DFT results

- hydroxyl-terminated α-Al2O3(0001) at a bridging OH coverage of 15.3 nm⁻², Cl atom (bonded to Al; accepting an H bond from O; Cl-Al 2.15 Å; one of 2 alike) of intact adsorbed Al2Cl6, adsorption density 0.73 nm⁻²: r2SCAN+rVV10 (remark: partly dissociated, with a bond stretched by over 18%) H···A distance as acceptor A in O–H···A 2.29 Å, vertical position with respect to the top non-H surface atom prior to adsorption 3.0 Å